{"compound": "rutile vanadium dioxide", "space_group": "P4₂/mnm", "method": "SCAN", "largest atomic moment [μB]": 0.88, "magnetisation [T]": 0.40, "size of the spin polarisation at Fermi level [%]": 100, "lead of parallel spins over the best other order [meV per magnetic atom]": 16}
{"compound": "Ga₃CuZr₂ (401̄) surface", "space_group": "Cm", "method": "r²SCAN", "surface energy [J/m2]": 1.7}
{"compound": "zinc-blende gallium phosphide (110) surface", "space_group": "F4̄3m", "method": "r2SCAN+rVV10", "surface energy [J/m2]": 1.1, "experimental value": "surface energy 0.94 J/m² ((110) face, fracture energy, fracture experiments)"}
{"compound": "SnBe₂GeP₄", "space_group": "I4̄", "method": "r2SCAN's bands fitted to HSE06's (with spin-orbit coupling)", "band gap of the bands used, in HSE06 with spin-orbit coupling [eV]": 1.58}